With DFT-r2SCAN, we obtain for Hf2Co3Cu4 (Fmmm) a relative change in magnetic moment per unit volumetric strain, (dM/M)/(dV/V) of 1.27 and a K of 167 GPa. With DFT-r2SCAN, we obtain for cubic Ba6Mg23In intermetallic (Fm-3m, no. 225) a relative change in magnetic moment per unit volumetric strain, (dM/M)/(dV/V) of 1.03 and a K of 26.5 GPa.